First-principles data

With ωB97M-V/SMD//B3LYP-D4, we obtain for the second transition state in the aqueous oxidation of the Ge-Si bond of GeH(SiH3)(OH)-SiH3 (a cluster model of SiGe) by H2O2 with NH3 (3 further explicit waters, etchant at 1 mol/L, its parts already together, multistep oxidation; at this point: Ge-O forms, Ge-Si breaks, O-O breaks and 2 H transfers) a bond order (Wiberg) of the Ge–Si linkage to the departing fragment of 0.39, a net atomic charge of the germanium centre from intrinsic atomic orbitals of 0.26 e, an IAO-derived partial atomic charge on the Si being displaced of 0.84 e and a forming-bond Ge–O Wiberg index of 0.16. With ωB97M-V/SMD//B3LYP-D4, we obtain for the second intermediate along the aqueous H2O2 oxidation pathway of the Ge-Si bond in Ge(SiH3)(OH)2-SiH3, a model cluster for SiGe (no further explicit waters, etchant at 1 mol/L, multistep oxidation; at this point: with the bond whole) a bond order (Wiberg) of the Ge–Si linkage to the departing fragment of 0.83, a net atomic charge of the germanium centre from intrinsic atomic orbitals of 0.74 e and an IAO-derived partial atomic charge on the Si being displaced of 0.64 e. Calculations on the first transition state in the aqueous cleavage of the Ge-Si bond of GeH(SiH3)2-SiH3 (a cluster model of SiGe) by OH⁻ with N(CH3)4⁺ (3 further explicit waters, etchant at 1 mol/L, its parts already together, direct path with no adduct; at this point: Ge-O forms, Ge-Si breaks and H transfer) with ωB97M-V/SMD//B3LYP-D4 yield a bond order (Wiberg) of the Ge–Si linkage to the departing fragment of 0.40, a net atomic charge of the germanium centre from intrinsic atomic orbitals of 0.35 e, an IAO-derived partial atomic charge on the Si being displaced of -0.14 e and a forming-bond Ge–O Wiberg index of 0.50. Calculations on the 1st TS for Ge-Si cleavage with NH2O⁻(aq) as the etching species and the Ge(OH)3-SiH3 cluster standing in for SiGe (3 further explicit waters, etchant at 1 mol/L, associative path; at this point: Ge-O forms) with ωB97M-V/SMD//B3LYP-D4 yield a bond order (Wiberg) of the Ge–Si linkage to the departing fragment of 0.91, a net atomic charge of the germanium centre from intrinsic atomic orbitals of 1.30 e, an IAO-derived partial atomic charge on the Si being displaced of 0.41 e and a forming-bond Ge–O Wiberg index of 0.16. Calculations on the first activated complex in the rupture of the Ge–Si linkage of GeH(SiH3)(OH)-SiH3 (cluster representing SiGe) by H2O with the participation of NH3 in the aqueous phase (3 further explicit waters, etchant at 1 mol/L, associative path; at this point: Ge-O forms and H transfer) with ωB97M-V/SMD//B3LYP-D4 yield a bond order (Wiberg) of the Ge–Si linkage to the departing fragment of 0.97, a net atomic charge of the germanium centre from intrinsic atomic orbitals of 0.47 e, an IAO-derived partial atomic charge on the Si being displaced of 0.41 e and a forming-bond Ge–O Wiberg index of 0.18.